DFT results

r2SCAN meta-GGA run on NaSi6 (Cmcm, No. 63) finished: average QTAIM atomic volume of Na = 9.8 Å3, average QTAIM atomic volume of Si = 20.6 Å3
r2SCAN meta-GGA run on PtAuSb (C2/m, No. 12) finished: average QTAIM atomic volume of Pt = 19.6 Å3, average QTAIM atomic volume of Au = 21.1 Å3, average QTAIM atomic volume of Sb = 19.6 Å3
r2SCAN meta-GGA run on ScZn3 (Pnma, No. 62) finished: average QTAIM atomic volume of Sc = 12.0 Å3, average QTAIM atomic volume of Zn = 17.6 Å3
r2SCAN meta-GGA run on Ba2PtRhN2 (Pmmm, No. 47) finished: average QTAIM atomic volume of Ba = 24.4 Å3, average QTAIM atomic volume of Pt = 26.1 Å3, average QTAIM atomic volume of Rh = 24.5 Å3, average QTAIM atomic volume of N = 12.7 Å3
r2SCAN meta-GGA run on Ag7AlF12 (P-1, No. 2) finished: average QTAIM atomic volume of Ag = 17.3 Å3, average QTAIM atomic volume of Al = 3.0 Å3, average QTAIM atomic volume of F = 12.3 Å3
r2SCAN+U run on FeSn(BO3)2 (P-1, No. 2) finished: average QTAIM atomic volume of Fe = 9.6 Å3, average QTAIM atomic volume of Sn = 9.7 Å3, average QTAIM atomic volume of B = 1.5 Å3, average QTAIM atomic volume of O = 12.7 Å3
r2SCAN meta-GGA run on PbAl3(BO3)4 (R32, No. 155) finished: average QTAIM atomic volume of Pb = 16.3 Å3, average QTAIM atomic volume of Al = 3.2 Å3, average QTAIM atomic volume of B = 1.4 Å3, average QTAIM atomic volume of O = 12.6 Å3
r2SCAN meta-GGA run on LaYAuSi3 (Fmmm, No. 69) finished: average QTAIM atomic volume of La = 21.6 Å3, average QTAIM atomic volume of Y = 16.6 Å3, average QTAIM atomic volume of Au = 26.9 Å3, average QTAIM atomic volume of Si = 20.7 Å3
r2SCAN meta-GGA run on Sc4Mg3Zr (P4/mmm, No. 123) finished: average QTAIM atomic volume of Sc = 18.1 Å3, average QTAIM atomic volume of Mg = 27.2 Å3, average QTAIM atomic volume of Zr = 34.8 Å3
r2SCAN meta-GGA run on Zr6GaSn (Pm-3, No. 200) finished: average QTAIM atomic volume of Zr = 19.5 Å3, average QTAIM atomic volume of Ga = 25.8 Å3, average QTAIM atomic volume of Sn = 29.8 Å3
r2SCAN meta-GGA run on Cu2O (Pn-3m) finished: average QTAIM atomic volume of Cu = 13.9 Å3, average QTAIM atomic volume of O = 10.5 Å3
r2SCAN+rVV10 run on AlBS3 (Cmc21, No. 36) finished: average QTAIM atomic volume of Al = 4.3 Å3, average QTAIM atomic volume of B = 4.3 Å3, average QTAIM atomic volume of S = 24.9 Å3